DFT results

When a single Fe adatom at a type-A step edge (square microfacet) of Au(111) is calculated with r2SCAN+rVV10 (remark: this method missed its lab check on metal adatoms; the adatom is metastable, as it's lower once it enters or rearranges the surface), the E_ads(step foot) relative to the gas-phase atom (negative = exothermic) is -3.927 eV.
When a single Sn atom adsorbed at the B step edge (triangular microfacet) of Rh(111) is calculated with r2SCAN+rVV10 (remark: this method missed its lab check on metal adatoms; the slab's magnetism may be an artefact), the E_ads(step foot) relative to the gas-phase atom (negative = exothermic) is -5.765 eV.
We ran r2SCAN+rVV10 on a single Ni adatom at a close-packed step on the Ir(100) surface (remark: this method missed its lab check on metal adatoms; functionals disagree on its spin) and found that its E_ads(step foot) relative to the gas-phase atom (negative = exothermic) is -5.246 eV.
When a single Bi adatom at a type-A step edge (square microfacet) of Re(0001) is calculated with PBEsol (remark: the same calculation in r2SCAN+rVV10 missed its lab check on metal adatoms), the E_ads(step foot) relative to the gas-phase atom (negative = exothermic) is -5.291 eV.